{"formula": "Ba2CaF6", "sg": "P-3m1", "xc": "WC", "remark": "doubtful: it includes the strain energy of another functional's geometry", "formation energy [eV/atom]": -4.02}
{"formula": "Li3Cl2Br", "sg": "P3m1", "xc": "DFT-LDA", "remark": "doubtful: it includes the strain energy of another functional's geometry", "formation energy [eV/atom]": -1.90}
{"formula": "β-AlNi", "xc": "DFT (PBEsol)", "formation energy [eV/atom]": -0.67, "experiment": "formation enthalpy = -28.3 kcal/mol (CsCl type, 298 K)"}
{"formula": "Sr3ZrHf2O9", "sg": "Cmmm", "xc": "r2SCAN meta-GGA", "formation energy [eV/atom]": -3.68}
{"formula": "CaMgRb2F6", "sg": "Fm-3m", "xc": "PBE+D3", "formation energy [eV/atom]": -3.57}
{"formula": "B4FeMg", "sg": "P6/mmm", "xc": "DFT-LDA", "remark": "doubtful: it includes the strain energy of another functional's geometry", "formation energy [eV/atom]": -0.06}
{"formula": "MgCdZn2O4", "sg": "Pm", "xc": "r2SCAN meta-GGA", "remark": "doubtful: it includes the strain energy of another functional's geometry", "formation energy [eV/atom]": -1.80}
{"formula": "CoPdGeSi", "sg": "P21", "xc": "MACE-MPA-0 (machine-learned potential)", "formation energy [eV/atom]": -0.33}
{"formula": "BRbSe3", "sg": "P21/c", "xc": "PET-MAD-S 1.6+D3(BJ) (machine-learned potential)", "formation energy [eV/atom]": -0.69}
{"formula": "CoPtGeSi", "sg": "P21", "xc": "DFT (PBE)", "formation energy [eV/atom]": -0.24}
{"formula": "AuGaTl", "sg": "Imma", "xc": "PET-OMAD-S (machine-learned potential)", "formation energy [eV/atom]": -0.04}
{"formula": "COW2", "sg": "P3m1", "xc": "DFT (PBEsol)", "formation energy [eV/atom]": -0.22}